Calculated properties

## ferberite (FeWO4) (P2/c)
Boltzmann equation in r2SCAN+U results
remark: without scattering by spins
ratio of maximum to minimum directional lattice thermal conductivity at 300 K from the Boltzmann transport equation with r2SCAN+U: 2.11
lowest directional κ_L at 300 K (r2SCAN+U, phonon BTE): 3.55 W/m·K
average lattice thermal conductivity at 300 K from the Boltzmann transport equation with r2SCAN+U: 5.24 W/m·K
κ_l,avg at T = 300 K and grain size d = 50 nm from r²SCAN+U: 3.7 W/m·K

## Ca3SnF2 (Cmcm)
r2SCAN's bands fitted to HSE06's (with spin-orbit coupling) results
energy gap E_g of the band structure used, at the HSE06+SOC level: 1.39 eV

## Ti3GeN2(10-10) slab (P63/mmc)
r2SCAN meta-GGA results
E_vac − E_F: 3.30 eV

## Cd4ZnSe5 (R3m)
r2SCAN's bands fitted to HSE06's (with spin-orbit coupling) results
E_g used (HSE06+SOC, < 0 for band overlap): 1.44 eV

## Ca2SF2 (P-3m1)
r2SCAN meta-GGA results
formation enthalpy: -3.50 eV atom⁻¹

## Li3SbS4 (Pmn21)
r2SCAN meta-GGA results
volume per atom: 21.9 A^3/atom

## AgInSeS (I212121)
HSE06 hybrid DFT results
calculated minimum direct band gap: 1.23 eV

## Th2Au3Al4Si2(151) slab (Cmmm)
r2SCAN meta-GGA results
E_vac − E_F: 4.19 eV

## BeSiBiP (Cc)
r2SCAN meta-GGA results
lattice thermal conductivity along the a axis at 300 K from the Boltzmann transport equation with r2SCAN: 34.48 W/m·K
b-axis lattice thermal conductivity at 300 K from the Boltzmann transport equation with r2SCAN: 33.00 W/m·K
phonon thermal conductivity along the c axis at 300 K from r2SCAN Boltzmann transport calculations: 33.32 W/m·K
phonon MFP at 50% of cumulative κ_L at 300 K from the Boltzmann transport equation with r2SCAN: 743.6 nm
average lattice thermal conductivity κ_L at 300 K without isotope scattering (Boltzmann transport equation, r2SCAN): 33.90 W/m·K
four-phonon contribution to the total scattering rate of heat-carrying phonons at 300 K (BTE, r2SCAN): 6.7 %

## La3ScO6 (Ia-3), temperature: 300
Boltzmann equation in r2SCAN results
directionally averaged lattice contribution to the thermal conductivity at 300 K (DFT, r2SCAN): 2.64 W/m·K
κ_lat along the lowest-conductivity axis (T = 300 K, BTE, r²SCAN): 2.64 W/m·K
κ_L anisotropy (max/min) at 300 K from the r²SCAN phonon BTE: 1.00
mean relative phonon linewidth at 300 K (BTE, r2SCAN): 4.86 %
coherence fraction κ_C/(κ_P + κ_C) at 300 K from r2SCAN BTE calculations: 21.55 %

## GaAlN2 (P3m1), temperature: 300, mass of: Ga, mass: 27.0
Boltzmann equation in r2SCAN, with Ga's mass set to 27 results
average lattice thermal conductivity at 300 K (BTE, r2SCAN) with the atomic mass of one element changed: 277.36 W/m·K
maximum directional κ_L at 300 K from the r2SCAN phonon Boltzmann transport equation with one element's mass modified: 292.78 W/m·K
r2SCAN BTE phonon thermal conductivity κ_ph in the direction of poorest heat conduction at 300 K, with one element assigned a different mass: 246.50 W/m·K
ratio of maximum to minimum directional lattice thermal conductivity at 300 K from the Boltzmann transport equation with r2SCAN and an altered atomic mass for one element: 1.19
κ_lat (avg., isotopically pure, 300 K, r2SCAN-BTE, mass of one element modified): 287.06 W/m·K
average phonon linewidth-to-frequency ratio at 300 K from the r2SCAN Boltzmann transport equation with the mass of one element modified: 0.20 %

## InGeO2 (R3m)
r2SCAN meta-GGA results
magnetic moment: 0.00 μ_B/atom